DFT results

Compound & Case & Functional & Remark & Summed infrared intensity of their stretches (before the step, field normal to the surface) [km/mol] \\
\hline
otherwise hydrogen-terminated Si(110) surface & those unreacted Si-H bonds that were held in place (8 per cell) around the step SiH2Cl2(g) → SiHCl2* + H* (at two bonded surface atoms (bare Si and bare Si)), cell covering 1.3 square nanometres & finite-field PBEsol & not checked against measurements; each bond is taken as a local mode & 57 \\